Crystal; Symmetry; Case; Functional; Remark; Result; observed
8-cation-layer α-Ga2O3(01-12) slab (corundum, R-3c) in vacuum; -; 1 adsorbed H2O per face per 27 Å² surface unit cell, indices based on a 5.0 × 5.0 × 13.4 Å unit cell; LDA on r2SCAN+rVV10 geometries; the same calculation in r2SCAN+rVV10 missed its lab check; "surface energy σ (mean of both faces, relative to the crystal and free H2O at 0 K) 0.58 J/m^2; integral adsorption energy per H2O, starting from the uncovered film (negative for exothermic uptake) -1.695 eV"; -
a free-standing (101) film of 6 cation layers cut from polar orthorhombic (Pca21) Hf0.5Zr0.5O2; -; polar axis c, Hf and Zr in alternate planes, with 1 × (F⁻ added on the positive face and O replaced by F on the negative face) per 37 Å² cell; r2SCAN on r2SCAN+rVV10 geometries; not checked against measurements; "surface energy σ (mean of both faces, relative to the crystal and free HF and H2O at 0 K) 1.03 J/m^2; relative energy (references: monoclinic P21/c bulk, free HF and free H2O, 0 K) 449.4 meV per cation; ΔE_bulk of the parent phase relative to the m-phase (P21/c) 54.6 meV per cation; surface charge-pair formation energy E_f with respect to the clean film (per pair, HF in, H2O out, favorable if negative) -3.826 eV; vacuum level of the positively polarized surface relative to the negatively polarized surface -0.33 eV"; -
unsupported 6-cation-layer HfO2 (010) slab cleaved from the antipolar Pbca phase; -; indexing cell 10.0 × 5.2 × 5.0 Å, biaxial strain: +1.5%, adsorbates: none; r2SCAN+rVV10; not checked against measurements; "surface energy σ (mean of both faces, relative to the equally strained crystal) 2.06 J/m^2; energy above the unstrained bulk P21/c phase 600.9 meV per cation; bulk energy difference ΔE (equally strained parent crystal minus unstrained monoclinic P21/c) 44.2 meV per cation; absolute vacuum-level difference between the two surfaces 0.00 eV"; -
unsupported (001) thin film of brookite-phase TiO2 with 6 cation layers; -; 5 adsorbed HF per face per 50 Å² surface unit cell, indices based on a 9.2 × 5.4 × 5.1 Å unit cell; r2SCAN+rVV10; not checked against measurements; "surface energy σ (mean of both faces, relative to the crystal and free HF at 0 K) -1.10 J/m^2; integral adsorption energy per HF, starting from the uncovered film (negative for exothermic uptake) -1.562 eV"; -
slab model of the monoclinic ZrO2 (100) surface (P21/c, free-standing, 6 cation layers); -; 1 HF(ads) per side per cell, cell area 28 Å²; r2SCAN+rVV10; not checked against measurements; "surface energy σ (mean of both faces, relative to the crystal and free HF at 0 K) 0.59 J/m^2; E_rel w.r.t. monoclinic P21/c bulk and HF(g) at 0 K 169.2 meV per cation; integral adsorption energy per HF, starting from the uncovered film (negative for exothermic uptake) -2.357 eV"; -
8-cation-layer α-Al2O3(01-12) slab (corundum, R-3c) in vacuum; -; each surface loses 1 O per 24 Å² cell and gains 2 F per O lost, hkl referred to a 4.8 × 4.8 × 13.0 Å cell; one-shot HSE06 on r2SCAN+rVV10 orbitals and geometries; not checked against measurements; "surface energy σ (mean of both faces, relative to the crystal and free HF and H2O at 0 K) 0.58 J/m^2; energy relative to the bulk α (corundum, R-3c) phase and free HF and H2O at 0 K 110.9 meV per cation; ΔE per O → 2 F exchange vs. the bare slab (HF in, H2O out, negative if favorable) -1.846 eV; shift in bulk-based ionization potential from the bare-slab value (averaged over both surfaces) 2.63 eV"; -
Co; P63/mmc; (0001) surface, unreconstructed; r2SCAN+rVV10 on rescaled PBEsol geometries; not checked against measurements; surface energy σ 2.53 J/m^2; Co (phase not stated): mean surface energy 1.95 J/m² (at melting point)
CuAl2(310) slab; I4/mcm; outer planes as cut: Al/Al/Al/Al at depths of 0.0/0.1/1.3/1.4 Å, axes: 6.0 × 6.0 × 4.9 Å; optB88-vdW//rev-vdW-DF2; not checked against measurements; surface energy σ (at mid-range chemical potentials) 1.14 J/m^2; -